DFT results

[HSE06 on r²SCAN+rVV10 geometries] non-polar orthorhombic (Pbcn) HfO2 with N on 3.12% of the anion sites and compensating vacancies on 1.56% of the O sites, clamped to the polar phase's (111) plane at +2% biaxial strain, in its own lowest orientation, Hf32O61N2 cell (remark: not checked against measurements): calculated energy gap (counting any defect levels) = 4.96 eV
[PBEsol on HSE06 geometries] wurtzite GaN, As–B defect pair (As_N–B_Ga), charge +1, spin 1/2, about Cs symmetry, nucleus: Ga with 4 N at 1.93 to 2.01 Å, 4.77 Å from the atom with the most spin, mean of 2 alike (remark: the isotropic part lacks core polarization): isotropic hyperfine parameter a(⁶⁹Ga) = 21.6 MHz, ⁶⁹Ga anisotropic hyperfine parameter b (A∥ = a + 2b) = 6.97 MHz
[RPBE] Ti5Si3 (space group P63/mcm), C on Si's site near Si on Ti's site, replacing one 4d Ti atom (remark: not checked against measurements; probably only metastable against splitting into two defects): formation energy relative to that of interstitial C next to a vacancy of Ti, vacancy on the 4d Ti site = -0.59 eV
[HSE06 hybrid DFT] rutile GeO2 (space group P42/mnm), Tc on Ge's site, charge +2, spin 1/2, about D2h symmetry, nucleus: O with 1 Tc at 1.88 Å and 2 Ge at 1.96 Å, 1.88 Å from the atom with the most spin, mean of 2 alike: ¹⁷O HFC principal value Aii (lowest in magnitude) = 0.22 MHz, ¹⁷O A-tensor eigenvalue of intermediate magnitude = -0.28 MHz, principal component of A(¹⁷O) with the largest absolute value = 5.39 MHz, core spin-polarisation contribution to A_iso(¹⁷O) = -2.61 MHz
[HSE06 on r²SCAN geometries] amorphous In-Ga-Zn oxide (In:Ga:Zn = 1:2:1), O atom (bonded to 2 Ga and 1 Zn; 3.28 Å from the defect) at an O vacancy holding one H (charge +1; as H on metal; the missing O was bonded to 2 Ga and 1 Zn; nearest metals Ga at 1.6 Å, Zn at 2.6 Å, Ga at 2.7 Å, Ga at 2.9 Å and Ga at 3.1 Å) (remark: such values missed their lab check; a learned potential made the glass): C_Q(¹⁷O) = 5.79 MHz
[DD-PBE0 on HSE06 geometries] m-HfO2, Lu–Si defect pair (Lu_Hf–Si_Hf), charge 0, spin 1/2, about C1 symmetry, nucleus: Lu with 7 O at 2.13 to 2.85 Å, part of the defect, 4.64 Å from the atom with the most spin (remark: a lower, rearranged state exists; the isotropic part lacks core polarization): A_iso(¹⁷⁵Lu) = 7.92 MHz, anisotropic ¹⁷⁵Lu hyperfine constant b (A∥ = a + 2b) = 2.98 MHz
[r²SCAN ΔSCF on r²SCAN+rVV10 geometries] amorphous Al2O3 with 7.2 OH per nm², C atom (bonded to 2 H, N and C; one of 8 alike) of intact adsorbed Hf(NEt2)4, coverage 0.45 per nm² (remark: not checked against measurements; one small patch, and a learned potential made the glass; the surface is metastable, as it has a lower form; at best metastable, as a reacted form is lower): core-level C 1s binding-energy shift (relative to C bonded to 2 H, N and C in gaseous Hf(NEt2)4, a mean over 8 such atoms) = -0.85 eV, initial-state part of the C 1s shift (relative to C bonded to 2 H, N and C in gaseous Hf(NEt2)4, a mean over 8 such atoms) = -0.26 eV, final-state (screening) part of the C 1s shift (relative to C bonded to 2 H, N and C in gaseous Hf(NEt2)4, a mean over 8 such atoms) = -0.59 eV
[PBE0-D3(BJ)/SMD//B3LYP-D4] aqueous cleavage of the Si-H bond of Si-H at a corner of a ten-atom cage cut from silicon and capped with H, as on a (111) face (a cluster model of silicon) by NH2O⁻, 3 further explicit waters, etchant at 1 mol/L, associative path (remark: this method missed its lab check): Gibbs free energy change from the separated reactants to the product complex at 25 °C = 13.1 kJ mol⁻¹
[DFT (PBEsol)] Pd_6 cluster adsorbed on a freestanding MoS2 monolayer with a top-side S vacancy concentration of 1/16, lowest form found, unreacted with the surface (remark: the same calculation in r2SCAN+rVV10 missed its lab check): energy per atom relative to the bulk metal = 0.98 eV, per-atom atomization energy of the supported cluster, to free atoms and the bare surface = 3.47 eV
[RPBE//rev-vdW-DF2] N2H4 on C6H6/Mo(110) at a precoverage of 1.1 C6H6/nm², 1.75 nm² cell (remark: the same calculation in rev-vdW-DF2 missed its lab check on clean surfaces; the clean surface's cell may differ in width): adsorption energy difference from the bare surface (positive if weaker) = 0.28 eV
[r²SCAN+rVV10 on rev-vdW-DF2 geometries] Co(0001) (clean surface), ordered monolayer of the thiol C18H38S (R-SH → RS* + ½ H2, R = octadecyl) (remark: this kind of calculation missed its lab check): grafting density giving the lowest per-molecule energy (of 3.81, 4.76 and 5.44) = 3.81 molecules/nm²
[HSE06-D3(BJ)//r²SCAN+rVV10 with a ωB97M-V cluster correction] α-cristobalite SiO2(101) with 4.9 single silanols per nm², reaction O-AlBr2* + H2O → O-AlBr(OH)* + HBr (co-reactant's ligand exchange; following O-H* + AlBr3 → O-AlBr2* + HBr; the grafted Al is bonded to one O and one OH of the surface), 1.63 nm² cell (remark: r2SCAN+rVV10 missed its lab check on barriers; a higher saddle may lie on the way; a lower path may exist; the products lie above the transition state; the saddle covers only part of the step): intrinsic activation energy (adsorbed state to transition state) = 1.20 eV, transition-state energy relative to the separated reactants = 0.16 eV, effective barrier with desorption included (largest climb from any state to a later one along the reaction path) = 1.61 eV